Computed values

Within DFT-r2SCAN, an extra K atom in organosilicate glass (SiCOH) with CH2 as a quarter of its bridges (charge +1, mean over cells) (remark: not checked against measurements; the glass is a bond-switching model) is found to have a barrier to migrate 10 Å from its lowest site of 1.00 eV.
Within ωB97M(2)//PBE0-D3(BJ), the gas-phase reaction RhCp(CO)(thf) → RhCp(CO) + THF (thf: tetrahydrofuran) (remark: not checked against measurements; a ground state's spin is unsure) is found to have a bond dissociation enthalpy at 298 K of 107.3 kJ/mol.
the gas-phase reaction MoHI3 → MoI2 + HI was studied in PBE0-D3(BJ) (remark: not checked against measurements), where its reaction enthalpy at 298 K equals 191.7 kJ/mol and its reaction entropy at 298 K and 1 bar equals 153 J/(mol K).
Within rev-vdW-DF2, MoO₂Cl₂ adsorbed on the Si-terminated (112) surface of tetragonal MoSi₂ (remark: this method missed its lab check on binding energies; some starts fell apart, so it may be short-lived) is found to have a harmonic free energy of adsorption at 10 Pa (200 °C) of -1.53 eV, a harmonic free energy of adsorption at 10 Pa (300 °C) of -1.25 eV and a harmonic free energy of adsorption at 10 Pa (400 °C) of -0.97 eV.
A Zn atom (bonded to 4 O; to 5 O without the defect; 2.11 Å from the defect) at an O vacancy holding two H (charge +2; as one H on metal and a hydroxyl; the missing O was bonded to 2 In and 2 Zn; nearest metals Zn at 1.8 Å, Zn at 2.3 Å, In at 2.5 Å, In at 2.6 Å and Zn at 2.8 Å) in indium zinc oxide (amorphous, 1 In per 3 Zn) was studied in DFT-r2SCAN (remark: not checked against measurements; a learned potential made the glass; without the cell's charged background, about 0.2 eV higher per unit of positive charge; with the core hole its sign may differ), where its initial-state Zn 1s binding-energy shift (relative to its element's mean in the defect-free film) equals 0.21 eV and its initial-state Zn 1s binding-energy shift (relative to the same atom without the defect) equals 0.50 eV.
Within DFT-r2SCAN, Ti-for-Ni substitution at the (011) twin interface in MnP-type NiSi (solute replacing Ni at 3.1 Å from the GB plane, coverage of 1 atom per 0.66 nm²) (remark: not checked against measurements) is found to have a segregation energy from a substitutional site in bulk NiSi (negative if bound) of 0.09 eV.
Within DFT-r2SCAN, an O atom (bonded to 3 In; 1.78 Å from the defect) at interstitial H (charge +1; as a hydroxyl; nearest metals Zn at 2.3 Å, Zn at 2.4 Å, Zn at 2.8 Å, In at 2.9 Å and Zn at 2.9 Å) in a-In–Ga–Zn–O with cation ratio In:Ga:Zn = 4:2:3 (remark: not checked against measurements; a learned potential made the glass; without the cell's charged background, about 0.2 eV higher per unit of positive charge; with the core hole its sign may differ) is found to have an initial-state O 1s binding-energy shift (relative to its element's mean in the defect-free film) of 0.05 eV and an initial-state O 1s binding-energy shift (relative to the same atom without the defect) of 0.23 eV.
Within HSE06 ΔSCF on r2SCAN geometries, an O atom (of a hydroxyl; neighbours Ga at 1.86 Å (which has 4 O), Zn at 2.04 Å (4 O), Zn at 2.48 Å (5 O); H at 0.985 Å; 0.99 Å from the defect) at interstitial H (charge +1; as a hydroxyl; nearest metals Zn at 2.3 Å, Ga at 2.5 Å, Zn at 2.6 Å, Ga at 2.7 Å and Zn at 3.4 Å) in amorphous InGaZnO4 (remark: a learned potential made the glass; without the cell's charged background, about 0.2 eV higher per unit of positive charge) is found to have a core-level O 1s binding-energy shift (relative to its element's mean in the defect-free film) of 1.52 eV.
Within ωB97M-V//ωB97X-D3(BJ), the gas-phase unimolecular decomposition of the SiH(NH₂) cation to Si(NH₂) + H⁺ (remark: not checked against measurements) is found to have a dissociation energy at 0 K of 8.22 eV.
Within ωB97X-D3(BJ), gaseous FeCl3 (name: iron trichloride) is found to have a harmonic wavenumber (mode 1 of 6 in ascending order) of 97 cm-1, a harmonic wavenumber (mode 2 of 6 in ascending order) of 108 cm-1, a harmonic wavenumber (mode 3 of 6 in ascending order) of 108 cm-1, a harmonic wavenumber (mode 4 of 6 in ascending order) of 377 cm-1, a harmonic wavenumber (mode 5 of 6 in ascending order) of 482 cm-1 and a harmonic wavenumber (mode 6 of 6 in ascending order) of 482 cm-1.
Within ωB97M-V//r2SCAN+rVV10, atomic F adsorbed on 4H-SiC(0001), with one H on each top Si atom (coverage 1.02 per nm², reacted: on 1 Si, H came loose from the slab, and in the surface 1 Si-H bond opened) (remark: not checked against measurements; other products may be lower) is found to have a reactive adsorption energy from the gas (negative if exothermic) of -2.64 eV.
Within transition-state theory on PBE0-D3(BJ), the gas-phase reaction Sn(tBu)(NMe2)3 + H2O → Sn(tBu)(NMe2)2(OH) + HNMe2 (remark: not checked against measurements; the reactants first form a complex; the barrier from the reactants' complex may be much higher) is found to have a log10 of the rate per molecule in s⁻¹ under 100 Pa of the co-reactant (200 °C) of 2.4, a log10 of the rate per molecule in s⁻¹ under 100 Pa of the co-reactant (300 °C) of 2.3 and a log10 of the rate per molecule in s⁻¹ under 100 Pa of the co-reactant (400 °C) of 2.3.
gaseous NHiPr (name: isopropylaminyl radical) was studied in binary-encounter-Bethe (BEB) theory on Hartree-Fock orbitals with an ωB97M-V threshold (remark: not checked against measurements; its ionization threshold is unsure), where its total electron-impact ionization cross section at 10 eV equals 0.00465 Å², its total electron-impact ionization cross section at 12 eV equals 0.126 Å², its total electron-impact ionization cross section at 15 eV equals 0.745 Å², its total electron-impact ionization cross section at 20 eV equals 2.80 Å², its total electron-impact ionization cross section at 30 eV equals 6.11 Å² and its total electron-impact ionization cross section at 50 eV equals 9.07 Å².
Within transition-state theory on r2SCAN+rVV10, the reaction Sc-O + H2O → Sc-OH + H-O of one molecule with one Sc-O bond in amorphous-phase Sc₂O₃ (at one representative 2.31 Å Sc–O bond, attacked Sc coordinated by 7 O, leaving O by 4 Sc at 90°, 100° and 132° to that bond) (remark: not checked against measurements; a learned potential made the glass; other bonds change too; the search is unsure in glasses with a metal; includes the molecule's move from another atom, where it may react more easily; rough, as the saddle's unstable mode wasn't resolved; a higher saddle may lie on the way; no tunnelling or back reaction) is found to have a log10 of the rate constant in s⁻¹ (once the molecule is beside the bond, 400 °C) of 6.4 and a log10 of the rate constant in s⁻¹ (once the molecule is beside the bond, 900 °C) of 9.1.
Within scalar-relativistic Hartree-Fock, a neutral P atom interacting with a neutral V atom in vacuum (zero of energy at infinitely separated atoms, lowest electronic state obtained) (remark: not checked against measurements) is found to have an interaction energy (0.45 Å apart) of 1007.7 eV, an interaction energy (0.5 Å apart) of 754.9 eV, an interaction energy (0.6 Å apart) of 451.6 eV, an interaction energy (0.7 Å apart) of 288.9 eV, an interaction energy (0.8 Å apart) of 183.0 eV and an interaction energy (0.9 Å apart) of 113.0 eV.
Within LC-ωPBE-D3(BJ)/SMD//B3LYP-D4 with no outer waters, the aqueous equilibrium [Pd(H2O)4]²⁺ + CH2N5⁻ ⇌ [Pd(CH3N5)(OH)(H2O)2]⁺ + H2O (ligand, in any protonation state: 5-aminotetrazolate) (remark: the same calculation in ωB97M-V/SMD missed its lab check; the method's mean absolute error on like measurements is 8.8 log units) is found to have a log10 of the binding constant at 25 °C of 20.3.